{"formula": "GeBi2Sb2Te7", "sg": "P-3m1, trigonal", "case": "(0001) plane strained biaxially by +0.5%", "xc": "rev-vdW-DF2", "(0001) out-of-plane strain [%]": -0.581}
{"formula": "HfKCsF6", "sg": "P3m1, trigonal", "case": "(0001)-plane biaxial strain: +2.4%, cell clamped out of plane", "xc": "DFT (PBE)", "elastic strain energy [meV/atom]": 3.529, "avg. in-plane stress (+ = tension) [GPa]": 1.151}
{"formula": "Cu2TaNbS6", "sg": "Pmc21", "xc": "DFT (PBE)", "formation enthalpy [eV/atom]": -0.76}
{"formula": "ordered In0.5Ga0.5S", "sg": "Pm, monoclinic", "xc": "HSE06@PBE", "computed E_gap [eV]": 1.80}
{"formula": "Rb5CuSe3", "sg": "P-62m", "case": "+1% biaxial strain in the (11-20) plane", "xc": "DFT (PBE)", "computed E_g^dir [eV]": 0.399}
{"formula": "ordered Sn0.25Ge0.75O2", "sg": "C2/m, monoclinic", "case": "uniaxial strain ε = -0.5% along [001]", "xc": "RPBE", "computed E_gap [eV]": 1.50}
{"formula": "NbYSe2Te2", "sg": "P-6m2, hexagonal", "case": "8 GPa", "xc": "r2SCAN+D3(BJ)", "unit-cell edge length a [Å]": 3.720, "lattice constant c [Å]": 11.89, "ρ [g cm⁻³]": 6.933, "average nearest-neighbor distance [Å]": 2.760, "shortest bond length from Te to its first coordination sphere [Å]": 2.768, "maximum distance from Te to its first-shell neighbors [Å]": 2.768}
{"formula": "Hf3WO8", "sg": "Pmmm", "xc": "vdW-DF-cx", "remark": "doubtful: it includes the strain energy of another functional's geometry", "formation enthalpy [eV/atom]": -3.25}
{"formula": "Ta2NbC2Si", "sg": "P-3m1, trigonal", "xc": "MACE-MPA-0 (machine-learned potential)", "bulk modulus [GPa]": 179}
{"formula": "SnNbGe2", "sg": "P3m1", "xc": "PET-OMAD-S (machine-learned potential)", "lowest q = 0 optical phonon frequency ν_opt (minus sign if imaginary) [1/cm]": 12.22}
{"formula": "Mo2Si5C7", "sg": "R3m", "case": "at 8 GPa", "xc": "DFT (PBEsol)", "relative change in volume ΔV/V_0 [%]": -3.292}
{"formula": "Mn6AuAlC2", "sg": "P4/mmm", "xc": "DFT (PBEsol)", "formation enthalpy [eV/atom]": -0.13}
{"formula": "ordered Zr0.5Ti0.5CoP", "sg": "P-4m2, tetragonal", "xc": "BLYP", "formation enthalpy [eV/atom]": -0.93}
{"formula": "Ca2TiSiO6", "sg": "P4/mmm", "case": "P4/mmm order with 33% unlike pairs", "xc": "DFT-LDA", "remark": "doubtful: it includes the strain energy of another functional's geometry", "configurational energy (Fm-3m ordering taken as zero) [meV/atom]": 64.94}
{"formula": "La4B2N5", "sg": "C2/m, monoclinic", "case": "uniaxial strain ε = -0.8% along [100]", "xc": "WC", "D(E) averaged from about 0.4 eV below to about 0.4 eV above E_F [states/eV per atom]": 0.143}
{"formula": "CuAu-ordered Ga0.5Al0.5As", "xc": "rSCAN", "electron effective mass m* [m0]": 0.16}
{"formula": "In2CuGeO6", "sg": "P-6m2, hexagonal", "xc": "DFT (PBE)", "remark": "doubtful", "average volume per atom [Å^3/atom]": 12.4}
{"formula": "SnAl2CaO6", "sg": "R32, rhombohedral", "case": "15 GPa", "xc": "vdW-DF-cx", "electron effective mass m* [m0]": 0.34}
{"formula": "ordered Si2.5Ge0.5C2", "sg": "R3m, rhombohedral", "xc": "MACE-MPA-0 (machine-learned potential)", "remark": "doubtful: it includes the strain energy of another functional's geometry", "formation enthalpy [eV/atom]": -0.05}
{"formula": "PbSiGe2", "sg": "Pmm2, orthorhombic", "case": "uniaxial strain ε = +1.6% along [100]", "xc": "TPSS", "D(E) averaged from about 0.2 eV below to about 0.2 eV above E_F [states/eV per atom]": 0.068}
{"formula": "LiAgH2", "sg": "R-3m", "xc": "DFT (PBEsol)", "electron effective mass m* [m0]": 0.14}
{"formula": "ordered Hf0.25Zr0.75O2", "sg": "Immm, orthorhombic", "xc": "MACE-MPA-0 (machine-learned potential)", "remark": "without LO-TO splitting", "highest Γ-point phonon frequency [1/cm]": 729}
{"formula": "Ga5YN6", "sg": "P-3m1, trigonal", "xc": "revTPSS", "electron effective mass m* [m0]": 0.27}
{"formula": "NbAlPb2O6", "sg": "Pmm2, orthorhombic", "xc": "r2SCAN meta-GGA", "average volume per atom [Å^3/atom]": 12.3}
{"formula": "TiZrPbSrO6", "sg": "I-4, tetragonal", "xc": "HSE06 hybrid DFT", "computed E_gap [eV]": 3.78}
{"formula": "LiSnTeSe", "sg": "R3m", "case": "on the lattice of AgSnTeSe", "xc": "DFT (PBE)", "average nearest-neighbor distance [Å]": 2.881, "average Li-site bond length (6 nearest neighbors) [Å]": 2.914}
{"formula": "ScAsSe2Te", "sg": "R3m", "case": "on the lattice of ScSbSe2Te", "xc": "PBE+D3(BJ)", "remark": "without LO-TO splitting", "highest Γ-point phonon frequency [1/cm]": 254}
{"formula": "hcp Ni", "sg": "P63/mmc", "case": "spins alternating (0001) planes", "xc": "vdW-DF-cx", "remark": "doubtful: it includes the strain energy of another functional's geometry", "energy with respect to the ferromagnetically initialized state [meV per Ni atom]": 52.44}
{"formula": "Mo3TiS8", "sg": "P-6m2, hexagonal", "xc": "rVV10", "remark": "without LO-TO splitting", "highest Γ-point phonon frequency [1/cm]": 436}
{"formula": "ordered BaTi0.5Zr0.5O3", "sg": "P4/mmm, tetragonal", "xc": "DFT (PBE)", "remark": "doubtful: it includes the strain energy of another functional's geometry", "formation enthalpy [eV/atom]": -3.16}
{"formula": "Ga3P2As", "sg": "P3m1, trigonal", "xc": "DFT-LDA", "formation enthalpy [eV/atom]": -0.39}
{"formula": "Na2H8AsPO10", "sg": "Pm, monoclinic", "case": "3 GPa", "xc": "HSE06@PBE", "computed E_gap [eV]": 6.59}